Computed values

1. Sc4Ge3O12 (space group P-1, No. 2): r²SCAN average volume per atom 10.4 Å3/atom
2. Zr4Sr3RaO12 (space group I4mm, No. 107): r²SCANh, of the electrons alone, at long wavelengths birefringence 0.008, refractive index (RI) 2.027
3. Ba3MgSb2O9 (space group P63/mmc): r²SCANh magnetic moment 0.00 μB/atom
4. Er3Pr2Se6 (space group C2/m, No. 12): r²SCAN ξ_clean (r²SCAN) 2359 nm, defect-free London length λL with the r2SCAN functional 56 nm, electron–phonon coupling constant times mean square phonon energy in r2SCAN 83 meV², ω_log (r2SCAN) 12.4 meV
5. SnNiO3 (space group R-3, No. 148): Boltzmann equation in r²SCAN+U (remark: without scattering by spins) maximum-to-minimum directional phonon thermal conductivity ratio at room temperature from r²SCAN+U 1.06, r2SCAN+U phonon thermal conductivity at room temperature in the direction of poorest heat conduction 13.69 W m⁻¹ K⁻¹, r2SCAN+U BTE lattice thermal conductivity κ_lat at room temperature, averaged over x, y and z 13.98 W m⁻¹ K⁻¹
6. alpha-B2O3 (space group P3121), wavelength: 248, thickness: 2000, diameter: 50, bias: 3, gap: HSE06, bands: semilocal, hole mobility: 0.31: HSE06, without spin-orbit coupling (remark: with an input set by hand) calculated band gap energy Eg of the photodiode material 8.46 eV
7. TiOF (space group P4/mmm, No. 123): LDA D_calc 4.48 g/cm3, energy relative to competing phases -28 meV/atom, electronic density of states at the Fermi level N(EF) 0.39 per eV per atom; vs lab value: TiOF (rutile, P42/mnm): density = 4.22 g/cm³ (X-ray density, X-ray cell)
8. In2Rb3As2 (space group Immm, No. 71): r²SCAN+rVV10 ΔEf -0.49 eV/atom